barium aluminum tantalum oxide (Ba2AlTaO6) [No. 225], at 15 GPa / r2SCAN (remark: without LO-TO splitting) / highest Γ-point phonon frequency: 865 cm-1
intermetallic WCu4 [No. 166] / PET-OMat-S (machine-learned potential) / average volume per atom: 13.0 Å³ per atom
CaGeF6 [No. 148] / r2SCAN / low-frequency dielectric constant: 4.9
W2AlC [P63/mmc], -1.5% biaxial strain in the (10-10) plane / PBEsol / DOS within ~0.2 eV of E_F: 0.575 states/eV per atom / strain energy E_s: 7.718 meV/atom / half-trace of the in-plane stress tensor (compression negative): -6.586 GPa
BaSrCa2Ge2 [Pmn21] / HSE06 / formation enthalpy: -0.65 eV/atom
NbSi2C3 [No. 119] / optB88-vdW / formation enthalpy: 0.04 eV/atom
beryllium nitride (Be3N2) [No. 194], +2.4% biaxial strain in the (0001) plane, other dimensions held / PET-OMAD-S (machine-learned potential) / strain energy E_s: 14.11 meV/atom / half-trace of the in-plane stress tensor (compression negative): 13.10 GPa
calcium magnesium telluride (CaMg3Te4) [No. 221] / LDA / formation enthalpy: -1.02 eV/atom
Mn2Ge [P63/mmc] / HSE06 (remark: doubtful; without LO-TO splitting) / highest Γ-point phonon frequency: 222 cm-1
intermetallic Ni7Al [No. 139] / PBEsol / formation enthalpy: -0.21 eV/atom
titanium aluminum carbide (Ti3AlC) [No. 221], +2.4% biaxial strain in the (001) plane / LDA / lowest Γ-point phonon frequency excluding acoustic modes (imaginary reported as negative): 210.5 cm-1
Cd8S6TeSe [No. 6] / HSE06 / calculated smallest valence-to-conduction band gap at the same k-point: 1.871 eV / m_h* (harmonic average over directions): 0.429 m_e